Task: estimate the r2SCAN result for the Sn(Hf)-Zr(Hf) complex in monoclinic HfO2 (charge state -2) (remark: such values missed their lab check).
Answer: initial-state O 1s binding-energy shift from the perfect crystal (one atom 4.2 Å from the defect's centre) -0.54 eV, initial-state O 1s binding-energy shift from the perfect crystal (one atom 4.3 Å from the defect's centre) -0.62 eV and initial-state O 1s binding-energy shift from the perfect crystal (one atom 5.9 Å from the defect's centre) -0.54 eV